First-principles data

DFT (r2SCAN) gives Ge3Ir4La2Pt (#115) an E_f of -0.77 eV/atom. r²SCAN+rVV10 predicts that F14Sb2Xe (#2) has an electron effective mass at 18° from [11−1] of 8.9 m_0, an effective mass of conduction electrons along a direction inclined 18° to the reciprocal lattice vector a* of 11 m_0 and a me* at 18° from c of 26 m_0. DFT (r2SCAN) gives ordered BaZnGe0.5Si0.5 (#99) a mean net atomic charge of Ba from Bader analysis of 1.14 e, a mean net atomic charge of Zn from Bader analysis of 0.05 e, a mean net atomic charge of Ge from Bader analysis of -1.21 e and a mean net atomic charge of Si from Bader analysis of -1.18 e. r²SCAN+U predicts that FeO12TiV4 (#5) has an elastic stiffness constant C46 of -2.9 GPa. DFT (r2SCAN) predicts that tetragonal tungsten bronze Ba3Nb5O15 has a n(Ba 5p) per atom summed over filled states of 5.9, a centre of gravity of the occupied Ba 5p states with respect to the Fermi energy of -13.43 eV, a n(Nb 4d) per atom summed over filled states of 2.6, a centre of gravity of the occupied Nb 4d states with respect to the Fermi energy of -6.25 eV, a n(O 2p) per atom summed over filled states of 4.9 and a centre of gravity of the occupied O 2p states with respect to the Fermi energy of -5.02 eV. DFT (r2SCAN) gives Sr2MgCu4Si3 (P-4m2) a N(EF) of 0.36 per eV per atom. r²SCAN+U predicts that LiIn2NpCl6 (C2/m) has a net spin moment of 0.40 μ_B/atom. hybrid DFT (HSE06) predicts that CuIrO6Sr (#5) has a theoretical E_gap of 1.67 eV. DFT (r2SCAN) gives GaY2Zn7 (#115) a N(EF) of 0.45 per eV per atom. r²SCAN+rVV10 predicts that BaCaGeS4 (#11) has a shortest Ge–S bond length of 2.18 Å, a shortest Ca–S bond length of 2.84 Å and a shortest Ba–S bond length of 3.06 Å. DFT (r2SCAN) predicts that AuHf4N2Zn (#187) has an unscreened Drude plasma frequency ħω_p of 3.83 eV, a lowest unscreened intraband plasma energy over electric-field directions of 1.42 eV, a lowest bulk plasmon energy of 15.46 eV, a localized surface plasmon resonance quality factor −ε1/ε2 at 633 nm of 0.11, a solar-weighted absorptance of an optically thick sample of 44 % and a VLT (10 nm film) of 29 %. DFT (r2SCAN) gives AlFePt6 (#123) an electronic density of states N(EF) with SO coupling of 0.72 per eV per atom and a binding energy per atom relative to free atoms (SOC included) of 5.37 eV/atom. r²SCAN shifted to the HSE06 gap gives F13Rb2 (#2) a refractive index at 589 nm at 10° to the c axis of 1.39, an index of refraction at 589 nm along a principal axis tilted 35° from a of 1.56 and a 589 nm refractive index along an indicatrix axis inclined at 20° to b of 1.89. DFT (r2SCAN) predicts that La2SrZn6 (#191) has an E_f of -0.32 eV/atom. DFT (r2SCAN) gives Ba2ZnSn (Fm-3m) a shortest Ba–Sn bond length of 3.63 Å and a shortest Ba–Zn bond length of 3.63 Å. DFT (r2SCAN) gives Ag4Al2Sr3 (#12) an E_f of -0.26 eV/atom. DFT (r2SCAN) predicts that SrY2S4 (I-42d) has a shortest Y–S bond length of 2.74 Å and a shortest Sr–S bond length of 2.90 Å. DFT (r2SCAN) gives CoFe2Pd3 (#65) an iron 3d density of states at the Fermi energy per eV per iron atom of 0.82, a cobalt 3d density of states at the Fermi energy per eV per cobalt atom of 0.70 and a palladium 4d density of states at the Fermi energy per eV per palladium atom of 0.23. r²SCAN with spin–orbit coupling gives C2FeN2Sr2 (#72) a magnitude of the valence-band spin splitting of 0.00 meV, an α (VB spin splitting) of 0.00 eV Å, a conduction-band spin splitting Δc of 0.00 meV and a conduction-band spin-splitting coefficient α of 0.00 eV Å. r²SCAN+U gives Bi3Fe3O12SrTi (#146) a pressure derivative of the band gap of -6.9 meV/GPa, a theoretical dE_g/d ln V of 0.78 eV, a d ln μ/d ln V of the magnetic moment μ of 0.12 and a bulk modulus B of 112 GPa. DFT (r2SCAN) predicts that AlN3Sc4 (#194) has a mean net atomic charge of Sc from Bader analysis of 1.73 e, a mean net atomic charge of Al from Bader analysis of -1.15 e and a mean net atomic charge of N from Bader analysis of -1.92 e. DFT (r2SCAN) gives AlRhY (#189) a bulk resistivity times mean free path along the axis where the product is largest of 27.7 ×10⁻¹⁶ Ω m². r²SCAN+rVV10 predicts that Cs3MoS4 (Pnma) has an EFG tensor eigenvalue Vzz for Mo of -9.32 ×10²¹ V/m², an EFG asymmetry parameter η at the Mo site of 0.02, a size of the Mo NMR quadrupolar coupling CQ of 4.96 MHz and a highest-frequency Mo NQR line of 1.49 MHz. r²SCAN+rVV10 gives Rb2LiFeAs2 (Ibam) a theoretical Eg (direct) of 0.93 eV.